crystal, symmetry, theory, result
Ti4Sn2BN, P-3m1, DFT-r2SCAN, formation energy -0.9 eV atom⁻¹
Ta3Te2Se4, P-6m2, r²SCAN+rVV10, fractional change in magnetic moment per fractional change in volume 0.87; B 30.6 GPa